DFT results

r²SCAN+rVV10 gives In1 Mo3 Te3 (#176) a G-modulus of 25 GPa and a Young's modulus of 63 GPa.
DFT-r2SCAN predicts that beryllium sulfide (#160) has a G-modulus of 69 GPa and a Young's modulus of 168 GPa.
r²SCAN+rVV10 gives Na₈Li₂H(CH₃)(CN₂)₄ (#2) a G-modulus of 20 GPa and a Young's modulus of 51 GPa.
DFT-PBEsol gives Pd1 Sc1 Sn1 (#216) a G-modulus of 33 GPa and a Young's modulus of 89 GPa.
DFT-r2SCAN gives Ca1 Hf2 N4 Zr1 (#166) a G-modulus of 157 GPa and a Young's modulus of 380 GPa.
r²SCAN+rVV10 gives Ag1 In3 Se5 (#1) a G-modulus of 15 GPa and a Young's modulus of 40 GPa.
DFT-r2SCAN predicts that F2 Te1 Zr1 (#129) has a G-modulus of 56 GPa and a Young's modulus of 140 GPa.
DFT-r2SCAN predicts that Ba2 Ga1 O6 Ta1 (#225) has a G-modulus of 93 GPa and a Young's modulus of 236 GPa.